Computed values

[HSE06] MgCd4Zn2Te7 (Imm2), [100] axis strained uniaxially by -2%: computed min. direct gap = 1.770 eV
[vdW-DF2] Mo2VSe2Te4 (P3m1): ΔHf = -0.28 eV atom⁻¹
[HSE06] ZnSnSSe (P6_3mc): computed band gap = 1.26 eV
[r2SCAN] Mg2SiGeO6 (P1), [001] axis strained uniaxially by -1.5% (remark: doubtful): directional harmonic mean hole mass ⟨1/mh*⟩⁻¹ = 1.670 m₀